Computed values

Compound; Space group; System; Theory; Remark; Result
AgHS; No. 39; nanosheet, 1-layer slab; evGW0@r2SCAN; -; calculated smallest direct gap 4.422 eV
Y2MnSi2; C2/m; -; HSE; -; "density of states within about 0.4 eV of the Fermi level 0.278 states/eV per atom; largest spin moment on one atom 3.712 μB"
VPd4Cu3; No. 51; -; DFT-LDA; -; density of states within about 0.4 eV of the Fermi level 0.786 states/eV per atom
TaCo2Al; Fm-3m; Na substituting for Ta, 1 in 8; r2SCAN+rVV10; -; substitution energy 3.5 eV
SrWO4; No. 15; substitutional In on the W site (InW), 1-in-4 replacement; DD-r2SCANH; -; "calculated widest gap near the Fermi level 2.396 eV; calculated gap between filled and empty levels 1.590 eV; net spin moment of the cell 3 μB; largest spin moment on one atom 0.869 μB"
LaRhAsO; No. 129; neutral vacant Rh site (VRh), 32-atom host supercell, chemical potentials taken from the elemental phases; r²SCAN; -; formation energy 1.3 eV
GeBiTe3; No. 162; nanosheet, 4L; HSE06+D3(BJ); -; ionization potential 5.3 eV
SnGe; No. 156; -; r²SCAN; -; density of states within about 0.4 eV of the Fermi level 0.109 states/eV per atom
Ti2TaBi; No. 123; -; SCAN+rVV10; doubtful: it includes the strain energy of another functional's geometry; formation energy -0.2 eV per atom
C15 ZrIr2; -; -; GGA-PBEsol; -; formation energy -0.7 eV per atom
tetradymite-type Sb2SeTe2; -; -; optB88-vdW; -; calculated gap between filled and empty levels 0.121 eV
MgHg2SSe2; No. 36; -; r²SCAN; -; hole mass (harmonic mean over directions) 0.266 m_e
perovskite BiRhO3 (001); -; 10.6 Å thick; HSE; doubtful: the cells may differ in a second way, such as a distortion that only some of them made, so their differences needn't come from the stated change; electron affinity 3.9 eV
YTlSeTe; No. 187; neutral vacant Se site (VSe), supercell of 32 atoms; HSE; -; "calculated widest gap near the Fermi level 0.607 eV; calculated gap between filled and empty levels 0.583 eV"
A15 V3Sb; Pm-3n; Si substituting for Sb, 1 in 8; r²SCAN; -; density of states within about 0.4 eV of the Fermi level 0.814 states/eV per atom
Y2Au2Bi; P4/mbm; (100) surface, 3.9 Å film; rev-vdW-DF2; -; calculated band gap 0.0 eV
BaSnBi2 (010); No. 63; 12.3 Å thick; HSE; doubtful; work function 2.9 eV
InCoTiS3; P21/m; neutral S interstitial, 36-atom cell; optPBE-vdW; -; "density of states within about 0.4 eV of the Fermi level 0.463 states/eV per atom; spin polarisation near the Fermi level -13.69 %; net spin moment of the cell 6.914 μB; largest spin moment on one atom 1.226 μB"
ScRhGa5; No. 123; neutral vacant Ga site (VGa) (12-fold site), 28-atom host supercell, chemical potentials taken from the elemental phases; GGA-PBEsol; -; formation energy 1.3 eV
CsMgAgSe2; C2/m; neutral Ag vacancy, 30-atom cell; BLYP; -; "calculated widest gap near the Fermi level 1.655 eV; calculated gap between filled and empty levels 0.384 eV"
tetragonal ZrO2; -; substitutional Zn on the Zr site (ZnZr), 1-in-8 replacement; GGA-PBEsol; -; "lattice constant a 3.612 Å; lattice constant c 5.078 Å; mean distance from the doped site to its 4 nearest neighbours 1.977 Å; change in volume per atom -0.414 %"
Ge4SeTe3; Pm; Br substituting for Se, 1 in 4; HSE; -; "calculated widest gap near the Fermi level 0.573 eV; calculated gap between filled and empty levels 0.000 eV"
VW2GeSi5; No. 107; -; r²SCAN; -; density of states within about 0.4 eV of the Fermi level 0.245 states/eV per atom
MnFe2ZnN; No. 123; -; r²SCAN; -; "lattice constant a 3.770 Å; lattice constant c 4.019 Å"
Ni7Cu2; No. 162; -; PBEsol+DMFT; -; calculated band gap 0.0 eV
CrCoAl5; No. 123; neutral vacant Al site (VAl) (11-fold site), supercell of 28 atoms; PBEsol+DMFT; -; "largest lasting moment of a d shell in the paramagnet 2.758 μB; largest instantaneous moment of a d shell 3.203 μB"
AgAlSeSO8; No. 8; -; r²SCAN; -; volume 12 Å³ per atom
Ti4NiC2; No. 63; substitutional Fe on the Ni site (FeNi), 1-in-6 replacement; r²SCAN; -; "lattice constant a 3.075 Å; lattice constant b 10.24 Å; lattice constant c 10.98 Å; mean distance from the doped site to its 6 nearest neighbours 2.443 Å; change in volume per atom -0.157 %"
Ti2PtAgAl2 (11-20); No. 187; 4.4 Å thick; HSE03; doubtful: it includes the strain energy of another functional's geometry; surface energy 1.6 J/m²
Ti5Re3; No. 25; -; r²SCAN; -; volume 16 Å³ per atom
Ga2SbS4 (100); No. 87; 10.8 Å thick; rev-vdW-DF2; -; work function 5.7 eV
MoSSe; No. 156; substitutional Fe on the Mo site (FeMo) (next to 3 S and 3 Se), 1-in-12 replacement; DD-RSH-CAM; -; "net spin moment of the cell 2 μB; largest spin moment on one atom 3.691 μB"